Computed values

monoclinic LiLa₄CoO₈ in C2/m, no. 12 | HSE06 | atomic volume 12.8 A^3/atom
NiPd8As in C2/m | PBE | atomic volume 14.9 A^3/atom